Mn3HgTe4 [P1] by r2SCAN+rVV10 -> hole effective mass (harmonic mean over directions) 0.551 m_0, largest local magnetic moment (spin contribution) 4.501 Bohr magnetons
BaSr2CaTe4 [P2/m, monoclinic] by PBEsol -> hole effective mass (harmonic mean over directions) 0.358 m_0, modulus of rigidity (Hill average) 21.03 GPa, VRH-averaged elastic modulus E 52.73 GPa, Hill-averaged Poisson ratio 0.254, aggregate compressional wave velocity V_P 3.596 km s⁻¹
Ca2Cd3Se4Te [Cm, monoclinic] by r2SCAN -> hole effective mass (harmonic mean over directions) 0.575 m_0, maximum zone-centre vibrational frequency of the computational cell 202.2 cm-1
CdZn2SeTeS [Cm, monoclinic] by r2SCAN -> hole effective mass (harmonic mean over directions) 0.341 m_0, modulus of rigidity (Hill average) 22.82 GPa, VRH-averaged elastic modulus E 60.35 GPa, Hill-averaged Poisson ratio 0.323, aggregate compressional wave velocity V_P 4.073 km s⁻¹
Sn2Ge4SeTe5 [P3m1, trigonal] by rev-vdW-DF2 -> hole effective mass (harmonic mean over directions) 0.447 m_0
HgZn4Te5 [I-4m2, tetragonal] by TM -> hole effective mass (harmonic mean over directions) 0.191 m_0
AlGaSeS [Pm, monoclinic] by BLYP+D3(BJ) -> hole effective mass (harmonic mean over directions) 0.341 m_0, modulus of rigidity (Hill average) 22.95 GPa, VRH-averaged elastic modulus E 57.89 GPa, maximum zone-centre vibrational frequency of the computational cell 429.1 cm-1, Ga2SeS–Al2SeS mixing energy (P2/m endmembers as reference) -27.39 meV per atom, Hill-averaged Poisson ratio 0.261
In3Al2Ga2SbAs6 [Cm, monoclinic] by HSE06 -> hole effective mass (harmonic mean over directions) 0.163 m_0, In3Ga4SbAs6–In3Al4SbAs6 mixing energy (Cm endmembers as reference) -1.605 meV per atom
CsRb3Pb4I12 [Pm, monoclinic] by PBEsol -> hole effective mass (harmonic mean over directions) 0.740 m_0, modulus of rigidity (Hill average) 6.29 GPa, VRH-averaged elastic modulus E 16.36 GPa, maximum zone-centre vibrational frequency of the computational cell 118.0 cm-1, CsPbI3–RbPbI3 mixing energy (Pnma endmembers as reference) -0.155 meV per atom, Hill-averaged Poisson ratio 0.300
Be3HgS2Se2 [Fmm2] by r2SCAN+D3(BJ) -> hole effective mass (harmonic mean over directions) 0.357 m_0, Be2SSe–Hg2SSe mixing energy (P-4m2 endmembers as reference) 56.20 meV per atom
CdHgZn2Te4 [P-42m, tetragonal] by SOGGA -> hole effective mass (harmonic mean over directions) 0.105 m_0
BeCdHg3Te5 [P1, triclinic] by r2SCAN -> hole effective mass (harmonic mean over directions) 0.126 m_0, maximum zone-centre vibrational frequency of the computational cell 404.9 cm-1, BeCd4Te5–BeHg4Te5 mixing energy (I-4 endmembers as reference) 1.498 meV per atom